First-principles data

## In3Ga4P6As (Cm), under biaxial strain of -2.25% in the (100) plane
DFT-r2SCAN results
calculated smallest direct gap: 1.471 eV